DFT results

Formula & Space group & Case & Method & SOC-included HSE06 gap of the input bands [eV] \\
\hline
CuOTl & I$\bar{4}$m2, tetragonal & temperature: 600, bands: hse06, carriers: electrons, doping: 19 & r2SCAN's bands fitted to HSE06's (with spin-orbit coupling) & 1.38 \\